Simulation summary

* Si0.5Ge0.5(100)-(2×1), with one H on each dimer atom, etch step H(g) → H (on the site's neighbour Si), with none of the surface's bonds parted (the first reaction of H• near the Ge-Si back bond of (*Ge)(*Si)GeH2; once the site has reacted with 1 H2), near the site: one Si that starts bonded to Si at 2.35, Si at 2.37, Si at 2.38 and Ge at 2.39 Å, 1.22 nm² cell: r2SCAN+rVV10 (remark: one random arrangement of the alloy) length of the new Si-H bond in the product 1.57 Å
* Si(111), with one Cl on each top Si atom, etch step (*Si)3SiCl + H(g) → (*Si)2SiHCl + *Si• (H• breaking the Si-Si back bond), 1.15 nm² cell: r2SCAN+rVV10 length of the new Si-H bond in the product 1.49 Å